Task: estimate the DFT (r2SCAN) result for a F–N defect pair (Fᵢ–N_Si) in diamond cubic Si in Fd3̄m (charge 0, C1 but nearly Cs symmetry, local vibrational mode: the highest of 3, mainly a stretch of Si-F).
Answer: harmonic wavenumber 850 cm-1, harmonic wavenumber (64-site cell, one k-point) 853 cm-1, harmonic wavenumber (¹⁵N in place of ¹⁴N at the defect's N) 849 cm-1 and harmonic wavenumber (³⁰Si in place of ²⁸Si at a Si 1.61 Å from the defect's F) 840 cm-1

Task: estimate the DFT (PBEsol) result for the band of the N-H stretch of weakly hydrogen-bonded NH bonded to two Si (mixed with the antisymmetric N-H stretch of NH2 bonded to Hf and Si; one mode per cell) at the reacting site after the step N-H* + Hf(NEtMe)4 → N-Hf(NEtMe)3* + HNEtMe on (0001)-oriented β-Si₃N₄ with 6.0 NH₂ and 6.0 NH surface species per nm² (supercell cross-section 1.5 nm²) (remark: such values missed their lab check in r2SCAN+rVV10; the product may have lower forms).
Answer: harmonic wavenumber 3407 cm-1

Task: estimate the rev-vdW-DF2 result for the band of the bend of OH bonded to two Hf (mixed with the skeletal bend at OH bonded to two Hf; symmetric Hf-O stretch of OH bonded to two Hf; the 5th highest in wavenumber of 5 such; 2 modes per cell) at the reacting site after the step O-H* + HfBr4 → O-HfBr3* + HBr on hydroxylated monoclinic HfO2(-111), with 2.3 terminal OH and 2.3 bridging OH per nm² (1.3 nm² cell) (remark: such values missed their lab check in r2SCAN+rVV10; the product may have lower forms; less sure, as it couples to atoms that were held).
Answer: harmonic wavenumber (intensity-weighted mean) 479 cm-1

Q: What does HSE06 at r²SCAN's lattice give for a H–Si defect pair (Hᵢ–Si_Ga) in alpha-GaN (charge 0, Cs symmetry, local vibrational mode: the highest of 11, mainly a stretch of Si-H)?
A: The harmonic wavenumber is 1764 cm-1.

Q: What does DFT (PBEsol) give for the band of the Si-O stretch of O bonded to Hf and Si (mixed with the Si-O stretch of OH bonded to Si; motion of the slab's own bonds; one mode per cell) at the reacting site before the step O-H* + O-Hf(C5H5)(NMe2)2* → (O)2Hf(C5H5)(NMe2)* + HNMe2 (earlier: HfCp(NMe2)3 binds at O-H and loses NMe2 as HNMe2) on a-SiO₂ (4.1 OH/nm²) (supercell cross-section 1.5 nm²) (remark: such values missed their lab check in r2SCAN+rVV10; one small patch, and a learned potential made the glass)?
A: The harmonic wavenumber is 957 cm-1.

Task: estimate the ωB97X-D3(BJ) result for gaseous NHCl2 (name: dichloroamine).
Answer: harmonic wavenumber (mode 1 of 6 in ascending order) 304 cm-1, harmonic wavenumber (mode 2 of 6 in ascending order) 665 cm-1, harmonic wavenumber (mode 3 of 6 in ascending order) 772 cm-1, harmonic wavenumber (mode 4 of 6 in ascending order) 1018 cm-1, harmonic wavenumber (mode 5 of 6 in ascending order) 1373 cm-1 and harmonic wavenumber (mode 6 of 6 in ascending order) 3516 cm-1

Task: estimate the PBEsol at r²SCAN's lattice result for a H–Y defect pair (Hᵢ–Y_Al) in α-Al₂O₃ (charge -1, C3 symmetry, local vibrational mode: the highest of 2, an asymmetric Al-H-Y stretch) (remark: rough, as the stretch pulls hard on its neighbours).
Answer: harmonic wavenumber 2409 cm-1

Task: estimate the rev-vdW-DF2 result for the band of the antisymmetric Mo-O stretch of O bonded to Mo (mixed with the bend of OH bonded to Ge; one mode per cell) at the reacting site after the step O-H* + MoO2Cl2 → O-MoO2Cl* + HCl on Ge(100)-(2×1) surface made up of H–Ge–Ge–OH dimers with all OH groups on one side of the row (supercell cross-section 1.3 nm²) (remark: the product may have lower forms).
Answer: harmonic wavenumber 923 cm-1

Task: estimate the DFT (PBEsol) result for the band of the C-H stretch of CH bonded to three C (5 modes per cell) at the reacting site before the step C-H* + MoO2Cl2 → C-MoO2Cl* + HCl on diamond(111), with one H on each top C atom (0.9 nm² cell).
Answer: harmonic wavenumber (intensity-weighted mean) 2866 cm-1

Q: What does DFT (PBEsol) give for the band of the bend of OH bonded to three Y (the lower in wavenumber of 2 such; 6 modes per cell) on hydroxylated (111) facet of bixbyite-structured Y₂O₃ with 3.1 bridged OH groups/nm² (supercell cross-section 1.9 nm²) (remark: such values missed their lab check in r2SCAN+rVV10)?
A: The harmonic wavenumber (intensity-weighted mean) is 489 cm-1.

Task: estimate the r²SCAN+rVV10 result for a gain peak (mostly the wag of CH2 bonded to C and S) in the infrared difference spectrum (after less before, reacting groups only, field normal to the surface, 20 cm-1 line width) of the step EtSH → SEt* + H* (EtSH dissociates at a bond to H) on bare Co(0001) (0.8 nm² cell) (remark: such values missed their lab check in r2SCAN+rVV10; the product may have lower forms).
Answer: harmonic wavenumber 1240 cm-1

Q: What does r²SCAN+rVV10 give for a gain peak (mostly the O-H stretch of weakly hydrogen-bonded OH bonded to Hf and three Mg) in the infrared difference spectrum (after less before, reacting groups only, field normal to the surface, 20 cm-1 line width) of the step O-H* + HfCl4 → O-HfCl3* + HCl on hydroxylated MgO(111), with 13.1 bridging OH per nm² (supercell cross-section 0.9 nm²) (remark: such values missed their lab check in r2SCAN+rVV10; the product may have lower forms)?
A: The harmonic wavenumber is 3682 cm-1.